| crystal | symmetry | system | theory | remark | surface formation energy [J m-2] | experimental value |
|---|---|---|---|---|---|---|
| BaBePH | P3m1 | (11-20) surface, 13.9 Å film | vdW-DF3-opt1 | doubtful: it includes the strain energy of another functional's geometry | 0.7 | - |
| Ag₈Cu | P1̄ | (001) surface, 12.2 Å slab | r2SCAN+D3(BJ)-ATM | doubtful: it includes the strain energy of another functional's geometry | 1.3 | - |
| NaLi2LaP2 | P-3m1 | (11-20) surface, 6.4 Å film | GGA-PBEsol | - | 1.0 | - |
| bcc Cr | - | (311) surface, 8.9 Å slab | r²SCAN | - | 3.9 | Cr (bcc, Im-3m): mean surface energy = 2.32 J/m² (best value, extrapolated to 0 K) |
| Zr4PtCu | P4/mmm | (110) surface, 9.3 Å film | HSE06 | doubtful: it includes the strain energy of another functional's geometry | 1.8 | - |
| ordered In₀.₂₅Al₀.₇₅As | P3m1 | (112̄0) surface, 6.1 Å slab | LDA | doubtful: it includes the strain energy of another functional's geometry | 0.8 | - |
| NiPdSnTi | F4̄3m | (110) surface, 6.6 Å slab | LDA | doubtful: it includes the strain energy of another functional's geometry | 1.6 | - |
| Fr2AgAuCl6 | I4/mmm | (100) surface, 14.5 Å film | GGA-PBEsol | - | 0.1 | - |
| Co₂FePt | P4mm | (110) surface, 3.7 Å slab | r²SCAN | doubtful: it includes the strain energy of another functional's geometry | 2.2 | - |
| Al₂BiSb | I4̄2d | (110) surface, 13.3 Å slab | r2SCAN+rVV10 | - | 0.7 | - |
| IrW | P4/mmm | (110) surface, 9.7 Å slab | GGA-PBEsol | - | 3.8 | - |
| SrMgAg2In2 | P-3m1 | (10-10) surface, 12.3 Å film | PET-OMat-S (machine-learned potential) | - | 0.8 | - |
| Y2ZrAs3 | I4/mmm | (110) surface, 5.6 Å film | PET-OMat-S (machine-learned potential) | - | 0.6 | - |
| As₂BaIrNi | I4̄m2 | (100) surface, 8.0 Å slab | r2SCAN+rVV10 | - | 0.8 | - |
| GaGeLaZn₂ | Imm2 | (010) surface, 6.4 Å slab | GGA-PBEsol | - | 1.1 | - |
| GaS | Pnnm | (001) surface, 10.9 Å film | HISS | doubtful: it includes the strain energy of another functional's geometry | 0.6 | - |
| Au₄CuGa | Cmmm | (010) surface, 21.7 Å slab | vdW-DF3-opt2 | doubtful: it includes the strain energy of another functional's geometry | 1.0 | - |
| B₂C₂Ca | I4/mcm | (100) surface, 5.3 Å slab | PET-OMAD-S (machine-learned potential) | - | 2.8 | - |
| NaRbS₂Zn | C2/c | (100) surface, 10.1 Å slab | r²SCAN | - | 0.6 | - |
| Zr4NbGa3 | I4/mcm | (101) surface, 4.7 Å film | GGA-PBEsol | - | 1.9 | - |
| Cu₂In₅Sr | C2/m | (001) surface, 4.0 Å slab | BEEF-vdW | doubtful: it includes the strain energy of another functional's geometry | 0.6 | - |
| Pd₇Pt₃ | C2/m | (100) surface, 20.6 Å slab | HSE06 | doubtful: it includes the strain energy of another functional's geometry | 1.8 | - |
| Ta5W4Zn | P4/mmm | (101) surface, 9.5 Å film | r2SCAN+SOC | doubtful: it includes the strain energy of another functional's geometry | 3.4 | - |
| BaCaLa | P4/nmm | (100) surface, 9.8 Å slab | HSE06 | doubtful: it includes the strain energy of another functional's geometry | 0.5 | - |
| B₂CrW | I4₁md | (110) surface, 6.4 Å slab | r²SCAN | - | 2.8 | - |
| CoRu₃ | P6₃/mmc | (101̄0) surface, 4.6 Å slab | MACE-MPA-0 (machine-learned potential) | - | 2.4 | - |
| Ge₂RuSc₆ | P6̄2m | (101̄0) surface, 6.2 Å slab | N12 | doubtful: it includes the strain energy of another functional's geometry | 1.4 | - |
| GeLa | Cmcm | (100) surface, 4.5 Å slab | HISS | doubtful: it includes the strain energy of another functional's geometry | 1.2 | - |
| Y2Rh2Zn | C2/c | (010) surface, 10.6 Å film | HSE06 | doubtful: it includes the strain energy of another functional's geometry | 1.4 | - |
| NNbO₂Sr | I4cm | (100) surface, 11.1 Å slab | GGA-PBEsol | - | 1.2 | - |
| MgYAu2Zn2 | P-3m1 | (11-20) surface, 4.4 Å film | HSEsol | doubtful: it includes the strain energy of another functional's geometry | 1.2 | - |
| AlAu₂ | Pnma | (001) surface, 4.4 Å slab | r2SCAN+SOC | doubtful: it includes the strain energy of another functional's geometry | 1.2 | - |